First-principles data

monoclinic Cs2ZrSnTe4 (P2/c, monoclinic) | r²SCAN+rVV10 | E_f: -1.0 eV/atom
triclinic NiFeHfTi2Mo18S41 (P1, triclinic) | DFT (r2SCAN) | E_f: -1.0 eV/atom
monoclinic Lu4TaC4 (C2/m, monoclinic) | DFT (r2SCAN) | E_f: -0.6 eV/atom
Sr7Bi2O12 (R32) | hybrid DFT (HSE06) | E_f: -2.2 eV/atom
tetragonal CaCo2Si2 (I4/mmm, tetragonal) | DFT (r2SCAN) | E_f: -0.5 eV/atom
trigonal TmYBi2 (P-3m1, trigonal) | DFT (r2SCAN) | E_f: -1.0 eV/atom
orthorhombic FeNi7N (Pmma, orthorhombic) | DFT (r2SCAN) | E_f: 0.0 eV/atom
Sr2Th3Si3C (P63/mcm) | DFT (r2SCAN) | E_f: -0.5 eV/atom
TiV4W8Hg2 (P21/c) | DFT (r2SCAN) | E_f: -0.1 eV/atom
rhombohedral CaSnAs2 (R-3m, rhombohedral) | r²SCAN+rVV10 | E_f: -0.6 eV/atom
trigonal Ru2Si3 (P-3m1, trigonal) | DFT (r2SCAN) | E_f: -0.4 eV/atom
monoclinic Hf4Sn2N3 (C2/m, monoclinic) | DFT (r2SCAN) | E_f: -1.3 eV/atom
monoclinic RbSr3Nb8O16 (P2_1/m, monoclinic) | DFT (r2SCAN) | E_f: -2.8 eV/atom
hexagonal Ta9In3N4 (P6_3/mcm, hexagonal) | DFT (r2SCAN) | E_f: -0.7 eV/atom
trigonal Si15BC16 (P3m1, trigonal) | r²SCANh | E_f: -0.2 eV/atom
monoclinic Ti6N5 (C2/m, monoclinic) | DFT (PBEsol) | E_f: -1.9 eV/atom
monoclinic AgMgPS4 (Pc, monoclinic) | r²SCAN+rVV10 | E_f: -0.7 eV/atom
tetragonal Os3Ga2As5 (I4/mmm, tetragonal) | DFT (r2SCAN) | E_f: -0.1 eV/atom
monoclinic ordered Sc2Se2.5S0.5 (C2/m, monoclinic) | hybrid DFT (HSE06) | E_f: -1.9 eV/atom
trigonal Hg2Zn2Ti9N8 (P-3m1, trigonal) | DFT (r2SCAN) | E_f: -1.5 eV/atom
Mo24N13 (Pm) | DFT (r2SCAN) | E_f: -0.4 eV/atom
V2Re (P-3m1) | DFT (r2SCAN) | E_f: -0.4 eV/atom
Bi4Ti3O12 (Pc) | DFT (r2SCAN) | E_f: -2.3 eV/atom
Ti3Cd (Pm-3n) | DFT (r2SCAN) | E_f: 0.0 eV/atom